The band of the bend of OH bonded to Hf and Zr (mixed with the Zr-O stretch of OH bonded to Hf and Zr; symmetric Hf-O stretch of OH bonded to two Hf; the lower in wavenumber of 2 such; one mode per cell) at the reacting site after the step O-H* + ZrCl4 → O-ZrCl3* + HCl on hydroxylated (1̄11) face of monoclinic-phase HfO₂ with singly coordinated OH at 2.3 nm⁻² and bridging OH at 2.3 nm⁻² (in-plane cell area of 1.3 nm²) was studied in PBEsol (remark: such values missed their lab check in r2SCAN+rVV10; the product may have lower forms; less sure, as it couples to atoms that were held), where its harmonic vibrational wavenumber ν̃ equals 471 cm⁻¹. Within r2SCAN+rVV10, the band of the Si-O stretch of OH bonded to Si (mixed with the bend of OH bonded to Si; motion of the slab's own bonds; the lower in wavenumber of 2 such; one mode per cell) at the reacting site before the step O-MoCl4* + SiH4 → O-MoHCl3* + SiH3Cl (earlier: MoCl5 binds at O-H and loses Cl as HCl) on α-cristobalite SiO₂(101) surface with 4.9 single silanol groups per nm² (in-plane cell area of 1.6 nm²) (remark: such values missed their lab check in r2SCAN+rVV10) is found to have a harmonic vibrational wavenumber ν̃ of 912 cm⁻¹.